DFT results

crystal & space group & case & functional & surface energy σ [J/m^2] \\
\hline
FeTlCs$_2$F$_6$ & Fm$\bar{3}$m & (110) surface, 6.6 Å thick film & PBE & 0.2 \\